Simulation summary

When orpiment (As2S3) in P21/c (-1.2% uniaxial strain along [001]) is calculated with GW (G0W0@HSE06), the calculated VBM–CBM gap is 2.98 eV. In experiments on unstrained As2S3 (monoclinic, P21/c), the band gap is 2.5 eV.

We ran PBEsol on hexagonal RbScS<sub>2</sub> in P6<sub>3</sub>/mmc and found that its calculated VBM–CBM gap is 1.66 eV.

When AgCuBi in I4/mmm (-2.4% uniaxial strain along [100]) is calculated with SCAN+rVV10, the calculated VBM–CBM gap is 0.00 eV.

When AlIn2Sb3 in Imm2 (+2% uniaxial strain along [100]) is calculated with HSE06, the calculated VBM–CBM gap is 0.00 eV.

When orthorhombic TiTaW<sub>3</sub> in Fmm2 is calculated with r2SCAN, the calculated VBM–CBM gap is 0.00 eV.

We ran N12 on 8H-ZnS (under biaxial strain of -1.2% in the (11-20) plane) and found that its calculated VBM–CBM gap is 2.49 eV. Experiment gives unstrained ZnS (8H, P63mc) a band gap of 3.83 eV.

When orthorhombic Al<sub>8</sub>P<sub>5</sub>Sb<sub>3</sub> in Amm2 is calculated with HSE06, the calculated VBM–CBM gap is 1.28 eV.

We ran rVV10 on PdTiNi2Ge2 in P-6m2 (on the lattice of PdCoNi2Ge2) and found that its calculated VBM–CBM gap is 0.00 eV.

When Cu5PO4Te in P4/nmm is calculated with HSEsol+SOC, the calculated VBM–CBM gap is 1.96 eV.

When orthorhombic Mg<sub>2</sub>RhIn in Cmcm (shear strain of +3.6% between the [001] and [010] directions) is calculated with vdW-DF3-opt1, the calculated VBM–CBM gap is 0.00 eV.

When rhombohedral Cd<sub>2</sub>Zn<sub>3</sub>S<sub>4</sub>Te in R3m is calculated with HSE06, the calculated VBM–CBM gap is 0.47 eV.

We ran HSE06 on cubic Sr<sub>2</sub>LuFeO<sub>6</sub> in Fm-3m ((001) in-plane biaxial strain of +2%, no out-of-plane cell relaxation) (remark: not the ground state) and found that its calculated VBM–CBM gap is 1.39 eV.

We ran LDA on orthorhombic CoIrAg<sub>14</sub> in Cmmm and found that its calculated VBM–CBM gap is 0.00 eV.

When orthorhombic IrNi<sub>5</sub> in Cmmm is calculated with rMS-RPBEl, the calculated VBM–CBM gap is 0.00 eV.

We ran r2SCAN on rhombohedral Hf<sub>2</sub>TaCo<sub>9</sub> in R-3m ((0001) in-plane biaxial strain of +2.25%, no out-of-plane cell relaxation) and found that its calculated VBM–CBM gap is 0.00 eV.

We ran HSE06+D3(BJ) on C8H4Cl2N2 in C2/c (at 2 GPa) and found that its calculated VBM–CBM gap is 3.12 eV.

We ran r2SCANh on trigonal Pb<sub>5</sub>ZnS<sub>3</sub>Te<sub>3</sub> in P3m1 and found that its calculated VBM–CBM gap is 1.15 eV.

When trigonal Cd<sub>3</sub>PbSeTe<sub>3</sub> in P3m1 (using the Cd<sub>3</sub>HgSeTe<sub>3</sub> cell parameters) is calculated with evGW0@r2SCAN, the calculated VBM–CBM gap is 1.41 eV.

We ran TM on cubic MoFe<sub>4</sub>Au in F-43m (under biaxial strain of -2% in the (001) plane) (remark: doubtful) and found that its calculated VBM–CBM gap is 0.00 eV.

We ran r2SCAN+D3(BJ) on trigonal Al<sub>3</sub>InS<sub>4</sub>F<sub>4</sub> in P3m1 and found that its calculated VBM–CBM gap is 3.73 eV.

When cubic ZrCo<sub>5</sub> in F-43m (uniaxial [111] strain of -3.6%) is calculated with HSE06, the calculated VBM–CBM gap is 0.00 eV.

When Cu2TiSe2Te in Imm2 (-3% biaxial strain in the (001) plane) is calculated with HSE06, the calculated VBM–CBM gap is 1.13 eV.

When Na₂ScCrSe₄ in P2/m (spin-parallel state) is calculated with HSE06, the calculated VBM–CBM gap is 1.35 eV.

When hexagonal SrHOCl in P6<sub>3</sub>mc is calculated with HSE06, the calculated VBM–CBM gap is 6.55 eV.